First-principles data

InGaP$_2$(112) [zincblende (110)]/lanthanum disilicate (011) interface
functional: r²SCAN+rVV10
work of separation: 0.714 J/m²
shortest distance across: 2.16 Å
interface dipole: 2.18 eV

P21/c MoO2(010) on F-43m InSb(100)
functional: r²SCAN+rVV10
remark: this method failed a lab check: work of separation
work of separation: 0.561 J/m²

R-3m CaCN2(01-12) on C2/c BiVO4(010)
functional: r²SCAN+rVV10
work of separation: 0.776 J/m²
shortest distance across: 2.36 Å
interface dipole: -0.884 eV

F-43m CdS(100) on C2/m Al2O3(100)
functional: r²SCAN+rVV10
work of separation: 0.521 J/m²
shortest distance across: 2.39 Å
interface dipole: 0.340 eV

PtAl(100)/dimolybdenum nitride (001) interface
functional: r²SCAN+rVV10
work of separation: 2.70 J/m²
shortest distance across: 2.34 Å
contact potential: 0.795 eV

Ru$_7$B$_3$(0001)/calcium fluoride (111) interface
functional: r²SCAN+rVV10
remark: this method failed a lab check: work of separation
work of separation: 1.09 J/m²

indium monoselenide (0001) (P$\bar{6}$m2)/hexagonal molybdenum ditelluride (0001) interface
functional: r²SCAN+rVV10
work of separation: 0.243 J/m²
shortest distance across: 3.73 Å
interface dipole: 0.0983 eV

niobium(100)/calcium hexafluoroplatinate (11$\bar{2}$0) interface
functional: r²SCAN+rVV10
remark: this method failed a lab check: work of separation
work of separation: 5.44 J/m²

Ag$_2$GeS$_3$(100)/monoclinic hafnium oxide (11$\bar{1}$) interface
functional: r²SCAN+rVV10
work of separation: 0.444 J/m²
shortest distance across: 2.34 Å
interface dipole: 0.355 eV

P-3m1 SrZn2P2(10-11) on I-42d CuInS2(101)
functional: r²SCAN+rVV10
work of separation: 0.668 J/m²
shortest distance across: 2.22 Å
interface dipole: -0.864 eV

NbPd$_3$(001)/LiPd(10$\bar{1}$0) interface
functional: r²SCAN+rVV10
work of separation: 4.09 J/m²
shortest distance across: 2.66 Å
contact potential: 0.202 eV

Fm-3m Ni(111) on P63mc ZnO(0001)A
functional: r²SCAN+rVV10
remark: this method failed a lab check: work of separation
work of separation: 2.46 J/m²

copper(100)/chromium monoboride (010) interface, fit 3
functional: r²SCAN+rVV10
work of separation: 3.66 J/m²
shortest distance across: 1.96 Å

zinc oxide (11$\bar{2}$0)/InGa$_3$N$_4$(010) [wurtzite (11-20)] interface
functional: r²SCAN+rVV10
work of separation: 3.18 J/m²
shortest distance across: 1.94 Å
interface dipole: 0.0629 eV

silicon(110)/calcium orthogermanate (010) interface
functional: r²SCAN+rVV10
work of separation: 1.49 J/m²
shortest distance across: 1.69 Å
interface dipole: 2.15 eV

tantalum trisulfide (10$\bar{2}$)/PtSb(10$\bar{1}$0) interface
functional: r²SCAN+rVV10
work of separation: 0.229 J/m²
shortest distance across: 2.52 Å
contact potential: 0.626 eV